Crystal  Symmetry  Theory  Color coordinate L*  CIELAB a* (+ red, − green)  CIELAB b*  Chroma (C*<sub>ab</sub>)
LaPd<sub>2</sub>In<sub>5</sub>  Immm  r2SCAN meta-GGA  83  -1  3  3
Zr<sub>6</sub>IrGa<sub>2</sub>  P-62m  r2SCAN meta-GGA  77  1  -1  1
Sc<sub>4</sub>NIBr<sub>4</sub>  C2/m  r²SCAN+rVV10  60  6  12  13
BaPd<sub>4</sub>Sn<sub>12</sub>  Im-3  r2SCAN meta-GGA  85  -3  1  3